According to r2SCAN+rVV10, barium tetrachloroaluminate [P2/c, no. 13] has a K$_0$ of 12 GPa. At the r2SCAN meta-GGA level, Zn$_2$Rh$_3$Ge [P$\bar{3}$m1, no. 164] shows a K$_0$ of 208 GPa. According to r2SCAN meta-GGA, MgZr7 [Fm-3m] has a K$_0$ of 84 GPa. At the r2SCAN+U+rVV10 level, C4H20Cl4CoN2O4 [P-1] shows a K$_0$ of 19 GPa.